Calculated properties

## beta-Ga2O3 [C2/m], interstitial O, net spin 1 μB at charge -1 and 0 μB at charge -2, in a metastable form at charge -2
HSE results
remark: one charge is never the lowest (negative U); the host also self-traps holes; such barriers missed their lab check, and real ones can be far lower
Marcus barrier for valence-band hole capture by the -2 charge state: 0.13 eV

## amorphous oxide of In and Ga in the atomic ratio 1:5, O atom (of a hydroxyl; neighbours Ga at 1.96 Å (which has 5 O), In at 2.13 Å (6 O); H at 0.989 Å; 0.99 Å from the defect) at interstitial H (charge +1; as a hydroxyl; nearest metals Ga at 2.5 Å, Ga at 2.6 Å, In at 2.7 Å, Ga at 3.2 Å and Ga at 3.4 Å), broadening of 1 eV, energy axis shifted so the ZnO peak matches experiment
LAK with a full core hole on r2SCAN geometries results
remark: such values missed their lab check; a learned potential made the glass; includes a lasting rearrangement of the glass
photon energy at which the O K-edge absorption cross section first reaches 0.25 Mb: 533.45 eV
centroid energy of the O K-edge absorption spectrum between 528 and 548 eV: 539.83 eV
energy of the 1st of 2 peaks in the oxygen K-edge X-ray absorption spectrum: 535.6 eV
photon energy of O K-edge absorption peak 2 of 2: 539.9 eV

## Pca2₁ HfO2 with 6.25% Sn on the cation sites, biaxially strained (-2%) (111) film, single Hf30Sn2O64 SQS, coherent polarization reversal by exchange of the polar and nonpolar spacer layers
r²SCAN results
remark: not checked against measurements
energy of the switched state referenced to the as-built state, dopants staying on the same sites: 0.0 meV per formula unit
half the switched polarization along c: 55.2 μC/cm²

## MgZnO2:Nb (Pmc2₁, No. 26) with Nb substituting for 3.12% of the Mg (6.6×10²⁰ cm⁻³), ordered-alloy model without spin-orbit coupling, periodic arrangement of neutral dopant atoms, undoped bulk r2SCAN cell dimensions
r²SCAN results
remark: not checked against measurements
folding-corrected band slope dE/dk at the Fermi surface relative to the undoped band's: 0.99
unfolded spectral weight at the Fermi wave vector k_F: 98 %
niobium admixture in the band at the Fermi energy: 1.2 %
Fermi-surface band character from the original atom on the dopant site, before substitution: 0.3 %